{"compound": "rutile-type RhO₂", "method": "GGA-PBEsol", "density of states within about 0.2 eV of the Fermi level [states/eV per atom]": 0.594, "Drude plasma energy (mean over directions) [eV]": 3.719, "Drude plasma energy (in the basal plane) [eV]": 3.897, "Drude plasma energy (along c) [eV]": 3.333, "resistivity times mean free path, ρλ (mean over directions) [10⁻¹⁶ Ω m²]": 11.13, "resistivity times mean free path, ρλ (in the basal plane) [10⁻¹⁶ Ω m²]": 10.64}
{"compound": "W₂BSi", "space_group": "P-6m2, No. 187", "method": "GGA-PBEsol", "density of states within about 0.2 eV of the Fermi level [states/eV per atom]": 0.584, "mean Fermi velocity [10⁵ m/s]": 3.848, "shear modulus (Hill average) [GPa]": 88.19, "Young's modulus (Hill average) [GPa]": 238.5, "elastic constant C11 [GPa]": 314.7, "elastic constant C12 [GPa]": 257.0}
{"compound": "Ni₂B", "space_group": "I4/mcm, No. 140", "method": "AM05", "density of states within about 0.2 eV of the Fermi level [states/eV per atom]": 0.604}
{"compound": "Ni3Si", "space_group": "Pm-3m", "method": "AM05", "remark": "doubtful", "density of states within about 0.2 eV of the Fermi level [states/eV per atom]": 0.449}
{"compound": "rock-salt NbC", "space_group": "Fm-3m", "system": "+1.6% biaxial strain in the (001) plane", "method": "r2SCAN meta-GGA", "density of states within about 0.2 eV of the Fermi level [states/eV per atom]": 0.366, "mean Fermi velocity [10⁵ m/s]": 8.221, "Drude plasma energy (mean over directions) [eV]": 7.526, "Drude plasma energy (in the basal plane) [eV]": 7.490, "Drude plasma energy (along c) [eV]": 7.596, "resistivity times mean free path, ρλ (mean over directions) [10⁻¹⁶ Ω m²]": 7.254}
{"compound": "SrIn₂", "space_group": "P6₃/mmc, No. 194", "method": "PW91", "density of states within about 0.2 eV of the Fermi level [states/eV per atom]": 0.144}
{"compound": "ordered Ta₀.₅Nb₀.₅ZrN₂", "space_group": "P-6m2, No. 187", "method": "r2SCAN meta-GGA", "density of states within about 0.2 eV of the Fermi level [states/eV per atom]": 0.371, "shear modulus (Hill average) [GPa]": 171.2, "Young's modulus (Hill average) [GPa]": 430.9, "elastic constant C11 [GPa]": 552.8, "elastic constant C12 [GPa]": 178.2, "elastic constant C13 [GPa]": 155.4}
{"compound": "fcc Ca", "space_group": "Fm-3m", "system": "-1% biaxial strain in the (111) plane", "method": "GGA-PBEsol", "density of states within about 0.2 eV of the Fermi level [states/eV per atom]": 1.269, "mean Fermi velocity [10⁵ m/s]": 3.614, "Drude plasma energy (mean over directions) [eV]": 4.012, "Drude plasma energy (in the basal plane) [eV]": 4.044, "Drude plasma energy (along c) [eV]": 3.949, "resistivity times mean free path, ρλ (mean over directions) [10⁻¹⁶ Ω m²]": 11.72}
{"compound": "PtCu2Al", "space_group": "Fm-3m", "system": "on the lattice of ZrCu2Al", "method": "GGA-PBEsol", "density of states within about 0.2 eV of the Fermi level [states/eV per atom]": 0.353, "mean Fermi velocity [10⁵ m/s]": 9.653, "elastic constant C11 [GPa]": 75.05, "elastic constant C12 [GPa]": 101.2, "elastic constant C44 [GPa]": 56.00}
{"compound": "ordered Zr₀.₂₅Ti₀.₇₅N", "space_group": "Cmmm, No. 65", "method": "DFT-LDA", "density of states within about 0.2 eV of the Fermi level [states/eV per atom]": 0.409}
{"compound": "RhIn₃", "space_group": "Pm-3m, No. 221", "method": "WC", "remark": "doubtful", "density of states within about 0.2 eV of the Fermi level [states/eV per atom]": 0.665}
{"compound": "Pt2Si", "space_group": "I4/mmm", "system": "+2.25% uniaxial strain along [100], other dimensions held", "method": "GGA-PBEsol", "density of states within about 0.2 eV of the Fermi level [states/eV per atom]": 0.268, "mean Fermi velocity [10⁵ m/s]": 9.832, "Drude plasma energy (mean over directions) [eV]": 7.068, "resistivity times mean free path, ρλ (mean over directions) [10⁻¹⁶ Ω m²]": 10.94, "energy relative to the unstrained cell [meV/atom]": 7.791, "uniaxial stress, positive in tension [GPa]": 6.981}
{"compound": "LaSe", "space_group": "Fm-3m, No. 225", "system": "in the LaS lattice", "method": "GGA-PBEsol", "density of states within about 0.2 eV of the Fermi level [states/eV per atom]": 0.525, "mean Fermi velocity [10⁵ m/s]": 7.541, "shear modulus (Hill average) [GPa]": 40.99, "Young's modulus (Hill average) [GPa]": 110.7, "elastic constant C11 [GPa]": 312.3, "elastic constant C12 [GPa]": 29.11}
{"compound": "HfRh3", "space_group": "Pm-3m", "method": "GGA-PBEsol", "density of states within about 0.2 eV of the Fermi level [states/eV per atom]": 0.864, "mean Fermi velocity [10⁵ m/s]": 4.362, "Drude plasma energy (mean over directions) [eV]": 6.045, "resistivity times mean free path, ρλ (mean over directions) [10⁻¹⁶ Ω m²]": 7.113}
{"compound": "AuCu3-type ScIn3", "space_group": "Pm-3m", "method": "GGA-PBEsol", "density of states within about 0.2 eV of the Fermi level [states/eV per atom]": 0.479, "mean Fermi velocity [10⁵ m/s]": 6.409, "shear modulus (Hill average) [GPa]": 26.50, "Young's modulus (Hill average) [GPa]": 70.09, "elastic constant C11 [GPa]": 102.0, "elastic constant C12 [GPa]": 47.70}
{"compound": "WMoC", "space_group": "R3m", "method": "r2SCAN meta-GGA", "density of states within about 0.2 eV of the Fermi level [states/eV per atom]": 0.457, "mean Fermi velocity [10⁵ m/s]": 6.094, "shear modulus (Hill average) [GPa]": 137.4, "Young's modulus (Hill average) [GPa]": 360.2, "elastic constant C11 [GPa]": 516.9, "elastic constant C12 [GPa]": 184.5}
{"compound": "OsO₂", "space_group": "P4₂/mnm, No. 136", "system": "+3% equibiaxial strain in (001), other strain components zero", "method": "r2SCAN meta-GGA", "density of states within about 0.2 eV of the Fermi level [states/eV per atom]": 0.450, "Drude plasma energy (mean over directions) [eV]": 3.228, "Drude plasma energy (in the basal plane) [eV]": 3.311, "Drude plasma energy (along c) [eV]": 3.054, "resistivity times mean free path, ρλ (mean over directions) [10⁻¹⁶ Ω m²]": 17.17, "resistivity times mean free path, ρλ (in the basal plane) [10⁻¹⁶ Ω m²]": 16.34}
{"compound": "beta-LiAl", "space_group": "Fd-3m", "method": "LDA (VWN)", "density of states within about 0.2 eV of the Fermi level [states/eV per atom]": 0.177, "mean Fermi velocity [10⁵ m/s]": 5.478}
{"compound": "ZrTiC", "space_group": "R3m, No. 160", "method": "GGA-PBEsol", "density of states within about 0.2 eV of the Fermi level [states/eV per atom]": 0.530, "mean Fermi velocity [10⁵ m/s]": 3.292, "shear modulus (Hill average) [GPa]": 79.81, "Young's modulus (Hill average) [GPa]": 199.8, "elastic constant C11 [GPa]": 293.7, "elastic constant C12 [GPa]": 71.02}
{"compound": "B2 RuSi", "method": "vdW-DF-cx", "density of states within about 0.2 eV of the Fermi level [states/eV per atom]": 0.119, "Drude plasma energy (mean over directions) [eV]": 5.632, "resistivity times mean free path, ρλ (mean over directions) [10⁻¹⁶ Ω m²]": 17.63}
{"compound": "RuCu", "space_group": "P-6m2, No. 187", "system": "in the RuIr lattice", "method": "optB88-vdW", "density of states within about 0.2 eV of the Fermi level [states/eV per atom]": 1.462, "mean Fermi velocity [10⁵ m/s]": 3.234}
{"compound": "Ta2Si", "space_group": "I4/mcm", "system": "+3% biaxial strain in the (110) plane", "method": "GGA-PBEsol", "density of states within about 0.2 eV of the Fermi level [states/eV per atom]": 0.571, "Drude plasma energy (mean over directions) [eV]": 3.372, "resistivity times mean free path, ρλ (mean over directions) [10⁻¹⁶ Ω m²]": 16.88, "energy relative to the unstrained cell [meV/atom]": 35.34, "mean in-plane stress, positive in tension [GPa]": 11.35}
{"compound": "rock-salt SnSb", "space_group": "Fm-3m, No. 225", "method": "RPBE", "density of states within about 0.2 eV of the Fermi level [states/eV per atom]": 0.486, "mean Fermi velocity [10⁵ m/s]": 12.82}
{"compound": "ZrWC₂", "space_group": "P-6m2, No. 187", "method": "optB88-vdW", "density of states within about 0.2 eV of the Fermi level [states/eV per atom]": 0.178, "mean Fermi velocity [10⁵ m/s]": 4.902}
{"compound": "LiAu₅", "space_group": "F-43m, No. 216", "method": "GGA-PBE", "density of states within about 0.2 eV of the Fermi level [states/eV per atom]": 0.202}
{"compound": "φ-AgIn₂", "method": "WC", "density of states within about 0.2 eV of the Fermi level [states/eV per atom]": 0.391}
{"compound": "A15 Nb₃Ga", "method": "SCAN", "density of states within about 0.2 eV of the Fermi level [states/eV per atom]": 1.383}
{"compound": "NiB", "space_group": "Cmcm", "system": "-2.4% biaxial strain in the (100) plane", "method": "WC", "density of states within about 0.2 eV of the Fermi level [states/eV per atom]": 0.297, "mean Fermi velocity [10⁵ m/s]": 4.338}
{"compound": "CrB-type BaPb", "method": "GGA-PBEsol", "density of states within about 0.2 eV of the Fermi level [states/eV per atom]": 0.423, "shear modulus (Hill average) [GPa]": 14.09, "Young's modulus (Hill average) [GPa]": 36.26, "Poisson's ratio (Hill average)": 0.286, "longitudinal speed of sound in a polycrystal [km/s]": 2.564, "transverse speed of sound in a polycrystal [km/s]": 1.403}
{"compound": "B2 CaCd", "method": "GGA-PBEsol", "density of states within about 0.2 eV of the Fermi level [states/eV per atom]": 0.640, "mean Fermi velocity [10⁵ m/s]": 7.046, "shear modulus (Hill average) [GPa]": 20.70, "Young's modulus (Hill average) [GPa]": 52.09, "elastic constant C11 [GPa]": 49.73, "elastic constant C12 [GPa]": 28.95}
{"compound": "IrCuAl₃", "space_group": "P3m1, No. 156", "method": "r2SCAN meta-GGA", "density of states within about 0.2 eV of the Fermi level [states/eV per atom]": 0.189, "shear modulus (Hill average) [GPa]": 85.33, "Young's modulus (Hill average) [GPa]": 214.0, "elastic constant C11 [GPa]": 251.3, "elastic constant C12 [GPa]": 93.54, "elastic constant C13 [GPa]": 72.19}
{"compound": "Al₂CGe", "space_group": "P6₃/mmc, No. 194", "method": "r2SCAN meta-GGA", "remark": "doubtful", "density of states within about 0.2 eV of the Fermi level [states/eV per atom]": 0.102}